Crystal	Symmetry	Case	Theory	Remark	Result
monoclinic SrB6O10	Cm, no. 8	-	r²SCAN+rVV10	-	magnetic moment per atom 0.00 μB/atom
cubic YRh3H	Pm-3m, no. 221	-	DFT-r2SCAN	-	bulk resistivity at room temperature 18.7 micro-ohm cm
orthorhombic WReP	Pnma, no. 62	-	DFT-r2SCAN	-	density ρ 15.81 g/cm^3; formation energy with respect to competing phases 187 meV per atom; cohesive energy per atom 6.41 eV per atom; D(EF) 0.46 per eV per atom
monoclinic Sb2As2Se5I2	C2, no. 5	-	r²SCAN+rVV10	-	density ρ 5.25 g/cm^3; formation energy with respect to competing phases 35 meV per atom; cohesive energy per atom 2.78 eV per atom
Hf2CN	R-3m	-	r²SCAN, for the best-conducting or the mean polarisation	above a zero of ε1 at 2.31 eV that is too damped to count	lowest plasmon energy for the most conductive or the average polarisation 22.17 eV
triclinic GaGeO2(PO4)	P1, no. 1	-	r²SCAN+rVV10	-	theoretical band gap 4.51 eV
Mg3In	I4/mmm	-	DFT-r2SCAN	-	ΔEf -0.10 eV per atom
tetragonal Ir2PtBe4	I4/mmm, no. 139	-	r²SCAN+rVV10	-	plasma frequency maximized over polarization directions 7.28 eV; plasma frequency spread Δωp (max − min) 4.16 eV
cubic ZrRuBi	F-43m, no. 216	-	DFT-r2SCAN	-	volume per atom 22.1 Å3/atom
orthorhombic TmZn3	Pnma, no. 62	-	DFT-r2SCAN	-	volume per atom 17.4 Å3/atom
hexagonal Ti2AsN	P63/mmc, no. 194	-	DFT-r2SCAN	-	formation energy with respect to competing phases 68 meV per atom; D(EF) 0.31 per eV per atom
orthorhombic K2TeS2	Cmc21, no. 36	-	r²SCAN+rVV10	-	density ρ 3.13 g/cm^3; formation energy with respect to competing phases -27 meV per atom; cohesive energy per atom 3.08 eV per atom
NpTc3C	Pm-3m	-	DFT-r2SCAN	-	bulk modulus B 238 GPa
tetragonal HgCdPb3	I4mm, no. 107	-	DFT-r2SCAN	-	magnetic moment per atom 0.00 μB/atom
tetragonal MgP2O6	P43212, no. 96	-	r²SCAN+rVV10	-	ΔEf -2.53 eV per atom
SiCH2Br2	Ama2	-	DD-RSH-CAM with spin-orbit coupling	-	theoretical energy by which the lowest direct gap exceeds the band gap with the DD-RSH-CAM functional 0.06 eV
tetragonal LaTc2Si2	I4/mmm, no. 139	-	DFT-r2SCAN	-	volume per atom 18.4 Å3/atom
rhombohedral BaSrTaSbO6	R3, no. 146	-	r²SCAN+rVV10	-	density ρ 6.46 g/cm^3; formation energy with respect to competing phases 129 meV per atom; cohesive energy per atom 6.03 eV per atom
rhombohedral LiAsF6	R-3, no. 148	start: HSE06	G0W0@HSE06	-	lowest direct HSE06+G0W0 bandgap 12.03 eV; minimum direct gap minus fundamental gap (G0W0 on HSE06) 0.01 eV
orthorhombic KBaInAs2	Ima2, no. 46	-	DFT-HSE06	-	ΔEf -0.80 eV per atom
trigonal Nb2PI2	P-3m1, no. 164	-	r²SCAN+rVV10	-	density ρ 6.16 g/cm^3; formation energy with respect to competing phases 166 meV per atom; cohesive energy per atom 4.68 eV per atom; D(EF) 0.66 per eV per atom
MoO3-II	P21/m, no. 11	-	vdW-DF-cx	-	magnetic moment per atom 0.00 μB/atom
rhombohedral Lu2MgSe4	R-3m, no. 166	temperature: 300, bands: hse06, carriers: holes, doping: 19	derived from HSE06+D3 and from r²SCAN's bands fitted to HSE06's (with spin-orbit coupling)	-	theoretical Eg (with SOC) 2.53 eV
RbAu(IO3)4	C2	-	DD-r²SCANH with spin-orbit coupling	-	lowest direct band-to-band transition energy minus band gap in DD-r2SCANH 0.04 eV
hexagonal CaSb2O6	P63/mcm, no. 193	-	DFT-r2SCAN	-	electron density-of-states effective mass 0.44 m_e; electron effective mass in the lightest direction 0.41 m_e; largest principal value of the conduction-band effective mass tensor 0.54 m_e; energy of the next band above the CBM at the same k-point, relative to the CBM 1.06 eV; hole density-of-states effective mass 4.27 m_e; minimum eigenvalue of the hole effective-mass tensor 1.10 m_e
CaMgSn2O6	R3	carriers: electrons	a thermal average over PBEsol's bands (fitted to HSE06's)	-	n-type conductivity effective mass from HSE06 bands 0.349 m_e
orthorhombic LiSCN	Pmn21, no. 31	-	DFT-r2SCAN	-	static dielectric constant ε0 7.8
tetragonal TiTa4C5	I4/m, no. 87	-	r²SCAN, for the best-conducting or the mean polarisation	above a zero of ε1 at 2.33 eV that is too damped to count	lowest plasmon energy for the most conductive or the average polarisation 23.51 eV
Cs[B(OH)3]Cl	P3	-	DFT-r2SCAN	-	volume per atom 16.6 Å3/atom
tetragonal ScNi4As2	P42/mnm, no. 136	-	PBE, from the Fermi surface	-	direction-averaged plasma frequency 2.77 eV
BaPd2Al2	I4/mmm	-	DFT-r2SCAN	-	theoretical band gap 0.00 eV
cubic K4CaMg3F12	Im-3m, no. 229	-	a learned potential, Reuss's bound at 300 K, on a structure that the potential relaxed and DFT didn't	-	KR (300 K, MLIP) 67.3 GPa